DFT results

We ran r2SCAN+D4 on a (001)-oriented surface of Ta₅SeS₂ (P4mm, no. 99) and found that its surface formation energy is 0.21 J m⁻².